With r2SCAN+rVV10, we obtain for tetragonal AgAsIn$_2$Te$_2$ in I$\bar{4}$m2 a bulk modulus B of 49 GPa.
With r2SCAN, we obtain for tetragonal GeHfZn in P4/nmm a real part of the relative permittivity at 633 nm of 8.9 and an Im(ε) at 633 nm of 19.